Calculated properties

DFT-PBE gives Li2Ge2O5 in Ccc2 an effective mass of electrons of 0.52 m_0.
GFN1-xTB (tight binding) gives columbite TiO₂ (remark: doubtful) an effective mass of electrons of 4.17 m_0. In the lab, TiO2 (anatase, I41/amd) shows an electron mass of 1 m_e (single crystal).
DFT (LDA) predicts that rhombohedral ordered In₀.₅Ga₀.₅S₀.₅Se₀.₅ in R3m, no. 160 (-1.5% axial strain in the [112̄0] direction) has an effective mass of electrons of 0.12 m_0.
DFT-PBE predicts that orthorhombic Ta₂O₅ in Pmmn, no. 59 (biaxially strained by +2.25% in the (010) plane, cell otherwise fixed) has an effective mass of electrons of 0.56 m_0.
optB88-vdW gives monoclinic GeO₂ in C2/c, no. 15 an effective mass of electrons of 0.45 m_0.
DFT-PBE predicts that gamma-Si₃N₄ in Fd3̄m, no. 227 has an effective mass of electrons of 0.38 m_0. In the lab, Si3N4 (amorphous) shows an electron mass of 0.5 m_e (film, approximate value).
DFT-PBE gives trigonal Al₂YLuO₆ in P3̄m1, no. 164 an effective mass of electrons of 0.38 m_0.
DFT-PBE predicts that BaPbHf2O6 in P4/mmm (-0.8% biaxial strain in the (001) plane) has an effective mass of electrons of 0.65 m_0.
DFT (LDA) gives SrMgCl4 in R-3m an effective mass of electrons of 0.37 m_0.
optB88-vdW gives trigonal ordered Zn₀.₅Cd₀.₅Te in P3m1, no. 156 (-2.25% strain along the [112̄0] axis, no transverse cell relaxation) an effective mass of electrons of 0.06 m_0.
DFT-PBEsol predicts that rhombohedral InGaO₃ in R32, no. 155 (-1.5% axial strain in the [0001] direction) has an effective mass of electrons of 0.18 m_0.
rev-vdW-DF2 predicts that PdBrCl in Cc (+2% uniaxial strain along [100], other dimensions held) has an effective mass of electrons of 0.67 m_0.
DFT-PBE gives monoclinic Sc₂GeSnO₇ in Cm, no. 8 an effective mass of electrons of 0.52 m_0.
DFT (LDA) predicts that Ba2Hf2N3H3 in P-4m2 has an effective mass of electrons of 0.38 m_0.
DFT-PBEsol gives Cs2SrV4O12 in P4/mmm an effective mass of electrons of 2.20 m_0.
DFT-PBE gives rhombohedral ordered Ga₀.₆Al₀.₄P₀.₂As₀.₈ in R3m, no. 160 an effective mass of electrons of 0.06 m_0.